Task: estimate the rigid-ion Morse (force field) result for orthorhombic Ca3SrO4 [Cmmm] (remark: without LO-TO splitting).
Answer: highest phonon wavenumber at q = 0 (without LO–TO splitting) 555 cm-1

Q: What does HSE12s give for SrZn2GaSi [I4mm] (remark: without LO-TO splitting)?
A: The highest phonon wavenumber at q = 0 (without LO–TO splitting) is 314 cm-1.

Task: estimate the LDA result for tetragonal KMgBi [P4/nmm] (4 GPa) (remark: without LO-TO splitting).
Answer: highest phonon wavenumber at q = 0 (without LO–TO splitting) 281 cm-1

Q: What does PBEsol give for cubic PtNiAl2 [Fm-3m] (remark: without LO-TO splitting)?
A: The highest phonon wavenumber at q = 0 (without LO–TO splitting) is 320 cm-1.